DFT results

Within r2SCAN with HSE06 band edges, the AuCu/α-Ga2O3(11-20) interface (remark: this method failed its lab check) is found to have a Schottky barrier height for electrons of 1.05 eV and a Schottky barrier height for holes of 3.58 eV. Within r2SCAN with hybrid band edges, amorphous Y0.9Hf0.1O1.13N0.28 on GaN (remark: a learned potential made the glass; this method failed a lab check: barrier for electrons) is found to have an electron injection barrier of 1.189 eV. Within r2SCAN with HSE06 band edges, the CoPt3/3C-SiC(110) interface (remark: this method failed its lab check) is found to have a Schottky barrier height for electrons of 0.57 eV and a Schottky barrier height for holes of 1.65 eV. TiCu on β-Ga2O3(001) was studied in r2SCAN with HSE06 band edges (remark: this method failed its lab check), where its Schottky barrier height for electrons equals -0.19 eV and its Schottky barrier height for holes equals 4.38 eV.